Formula	Space group	System	observed	Functional	Remark	Result
TiPtZn	Cmcm, no. 63	in the HfPtZn lattice	-	r2SCAN	-	electron-phonon resistivity at 300 K 89 μΩ-cm
Pb4ZnS4Se	R3m	-	-	PBEsol	doubtful	average electronic part of the relative permittivity 7.953; zero-frequency electronic refractive index (directional average) 2.820
Ba$_2$Ag$_3$P	Pmm2, no. 25	-	-	MS0	doubtful: it includes the strain energy of another functional's geometry	E$_f$ -0.5 eV atom⁻¹
Zn$_2$LaPtGa	I4mm, no. 107	-	-	mBEEF	doubtful: it includes the strain energy of another functional's geometry	E$_f$ -0.7 eV atom⁻¹
Co2TaSi3	P-4m2	-	-	PBEsol+DMFT	-	largest paramagnetic-state d-shell local moment at long times 0.039 μB; largest instantaneous d-shell moment m$_{inst}$ 1.343 μB; quasiparticle mass enhancement factor m*/m$_b$ 1.081
Pb$_3$HgSe$_2$Te$_2$	R3m, no. 160	-	-	r2SCAN	-	E$_f$ -0.4 eV atom⁻¹
Hg$_8$S$_6$TeSe	Pm, no. 6	-	-	PBEsol	-	E$_f$ -0.2 eV atom⁻¹
ordered Sn$_{0.5}$Ge$_{0.5}$	Pmma, no. 51	at a pressure of 4 GPa	-	r2SCAN	-	DOS near E$_F$ (about ±0.2 eV) 0.046 states/eV per atom
Au2In3Sn	P-4m2	-	-	PET-OMat-S (machine-learned potential)	-	incompressibility 45 GPa
NbV2Al	I4/mmm	-	-	r²SCAN+rVV10	-	atomic volume 15 Å³/atom
ZrMo$_2$VSi$_4$	Pmm2, no. 25	-	-	PET-MAD-S 1.6 (machine-learned potential)	without LO-TO splitting	maximum zone-center phonon frequency (no LO-TO splitting) 417 1/cm
Li$_2$CdI$_4$	P$\bar{4}$2m, no. 111	-1.2% isotropic strain within the (001) plane	-	B1WC	-	calculated E$_{gap}$ 3.6 eV
CdHg$_2$STe$_2$	C222, no. 21	-	-	LDA	doubtful: it includes the strain energy of another functional's geometry	E$_f$ -0.2 eV atom⁻¹
Ca$_2$RhAuN	P4/mmm, no. 123	-	-	PET-OMat-S (machine-learned potential)	-	incompressibility 80 GPa
ZrNbSi	Ima2, no. 46	-	-	PBEsol	-	atomic volume 17 Å³/atom
AgF$_2$ (silver(II) fluoride)	P2$_1$/c, no. 14	-0.5% isotropic strain within the (001) plane	-	PET-OMat-S (machine-learned potential)	-	strain energy per atom 0.058 meV per atom; avg. in-plane stress (+ = tension) -0.116 GPa
LiBaSeH	P4/nmm, no. 129	-	-	r²SCAN+D4	-	calculated E$_{gap}$ 2.5 eV
Ba$_2$Te$_2$Se$_3$S	Fmm2, no. 42	-	-	r2SCAN	doubtful: the cell and its end members may not have kept one structure	mixing energy relative to BaTeSe$_2$ and BaTeS$_2$ in the P4mm structure 6.896 meV per atom
GaAsSiS	P3m1	-	-	LDA	-	electron effective mass 0.39 m_0
KBO$_2$ (potassium metaborate)	I$\bar{4}$2d, no. 122	-	KBO2 (phase not stated): formation enthalpy -995 kJ/mol, or -2.578 eV/atom (single crystal, 298.15 K, extrapolated from K2O-B2O3 mixtures of lower K2O content, solution calorimetry)	r2SCAN	-	E$_f$ -2.2 eV atom⁻¹
Al$_3$BN$_2$P$_2$	P$\bar{4}$m2, no. 115	-	-	PBEsol	without LO-TO splitting	maximum zone-center phonon frequency (no LO-TO splitting) 716 1/cm
Ti$_2$GaB$_3$	Imm2, no. 44	-	-	r2SCAN	-	E$_f$ -0.6 eV atom⁻¹
BeAg2Br4 (beryllium silver bromide)	I-42m, no. 121	-	-	rSCAN	-	hole effective mass (harmonic mean over directions) 0.985 m_0
ScPt$_8$	I4/mmm, no. 139	-	-	SevenNet-0 (machine-learned potential)	-	C44 51.33 GPa; Poisson's ratio (Hill) 0.411; longitudinal sound velocity v$_l$ (polycrystalline) 3.721 km/s; polycrystalline shear wave velocity 1.443 km/s; Debye characteristic temperature from elastic data 193.8 K